DFT results

- La2CuAu3In4 (space group P-4m2): r²SCAN (remark: doubtful) near-Fermi-level density of states (DOS, window half-width ≈ 0.2 eV) 0.521 states/eV per atom
- AgMn2GaTe4 (space group I-42m), on the lattice of AgCd2GaTe4: GGA-PBEsol near-Fermi-level density of states (DOS, window half-width ≈ 0.2 eV) 0.127 states/eV per atom, spin polarisation near the Fermi level 5.16 %, largest atomic spin magnetic moment 4.246 Bohr magnetons